{"formula": "hydrogenated amorphous silicon (a-Si:H) containing 10% hydrogen (H12Si108 supercell)", "case": "reaction Si-H + NH3 → Si-NH2 + H2 of one molecule with one Si-H bond, one selected 1.5 Å bond with a low TS, the attacked Si bonded to H at 1.50 Å and to Si at 2.32, 2.36 and 2.37 Å, the leaving H bonded to 1 Si", "xc": "r²SCAN on r²SCAN+rVV10 geometries", "remark": "barely checked against measurements; a learned potential made the glass; probably about 0.2 eV too low, to judge by coupled cluster on molecules; the highest of 2 saddles", "activation barrier (from the molecule's lowest state beside the bond) [eV]": 0.86}
{"formula": "β-Si3N4(0001) with NH2 and NH coverages of 6.0 and 6.0 nm⁻²", "case": "etch step (*N)2(*NH)Si(CH3) + HF(g) + H2O(g) → (*N)2SiF(CH3)···*NH2 + H2O(g) (HF adding across the Si-N back bond (to *NH), with H2O as the proton's relay), in-plane cell area of 1.50 nm²", "xc": "HSE06-D3(BJ)//r²SCAN+rVV10 with a ωB97M-V cluster correction", "remark": "r2SCAN+rVV10 missed its lab check on barriers; a proton is already shared or passed in the adsorbed state", "activation barrier (from the adsorbed state) [eV]": 1.27}
{"formula": "clean Ge(111)-(2×2) with adatoms", "case": "reaction SiH2I2(g) → SiH2I* + I* (dissociative adsorption; SiH2I goes to the Ge rest atom and I to the Ge adatom) at an adatom and the nearest rest atom (bare Ge and bare Ge), surface supercell of 1.66 nm²", "xc": "rev-vdW-DF2//r²SCAN+rVV10", "remark": "r2SCAN+rVV10 missed its lab check on barriers", "activation barrier (from the adsorbed state) [eV]": 0.20, "transition-state energy (relative to the separated reactants) [eV]": -0.32, "reverse barrier [eV]": 1.03, "overall barrier (largest rise from any state to a later one) [eV]": 0.20}
{"formula": "amorphous SiO2 with an areal OH density of 4.1 groups/nm²", "case": "reaction O-H* + O-Cu(dmap)* → (O)2Cu* + Hdmap (later ligand exchange; following O-H* + Cu(dmap)2 → O-Cu(dmap)* + Hdmap; the grafted Cu is bonded to one O of the surface; dmap = 1-dimethylamino-2-propoxo), surface supercell of 1.45 nm²", "xc": "RPBE//r²SCAN+rVV10", "remark": "r2SCAN+rVV10 missed its lab check on barriers; may be largely strain; one patch of a glass that a learned potential made", "activation barrier (largest rise from a minimum to a saddle) [eV]": 0.57, "reverse barrier (from the adsorbed products) [eV]": 0.33, "overall barrier (largest rise from any state to a later one, desorption included) [eV]": 1.44}